Simulation summary

SnGeSe2 (P21/m, No. 11) by rev-vdW-DF2 (remark: doubtful) -> mean electron mass 0.21 m_e
Ge3Si3N8 (P-6, No. 174), (0001) plane strained biaxially by +1% by MS2 -> mean electron mass 0.33 m_e
CdMg2ZnS3Se (Cm, No. 8), (001) plane strained biaxially by +1.2% by PBEsol -> mean electron mass 0.19 m_e
GeSi5N8 (I-4, No. 82), (001) plane strained biaxially by +3% by PBE (remark: doubtful) -> mean electron mass 0.66 m_e
beta-bismuth arsenate, (001) plane strained biaxially by +1% by PBE -> mean electron mass 0.57 m_e
LiNbS3 (R-3, No. 148), [1-100] axis strained by +1.5%, remaining dimensions unchanged by WC (remark: doubtful) -> mean electron mass 0.88 m_e
Ge2Sn3SiN8 (Pm), +1.5% biaxial strain in the (100) plane, other dimensions held by r2SCAN -> mean electron mass 0.19 m_e
Li2PbSrH6 (P4/mmm) by PBE -> mean electron mass 0.30 m_e
KH2PO3Te (Cm, No. 8), [010] axis strained by +2.4%, remaining dimensions unchanged by r2SCAN -> mean electron mass 0.65 m_e
Ca6Sb3Br2Cl (P31m) by PBE+D3(BJ) (remark: doubtful) -> mean electron mass 0.33 m_e
Mg3HgSTe3 (Pmm2, No. 25), -1% axial strain in the [100] direction by LAK -> mean electron mass 0.22 m_e
Y3BiO4Se2 (Amm2, No. 38), (010) plane strained biaxially by +0.5% by r2SCAN+rVV10 -> mean electron mass 0.92 m_e
wurtzite magnesium telluride by PBE -> mean electron mass 0.17 m_e
As4Se3S3, two-dimensional structure by GLLB-SC -> mean electron mass 0.99 m_e
21R-silicon carbide, under biaxial strain of +1.6% in the (0001) plane, other dimensions fixed by GFN1-xTB (tight binding) -> mean electron mass 0.58 m_e; vs experimental value: unstrained SiC (α, wurtzite, P63mc): electron mass 0.6 m_e
ZnGeO2 (Cm, No. 8) by vdW-DF-cx -> mean electron mass 1.40 m_e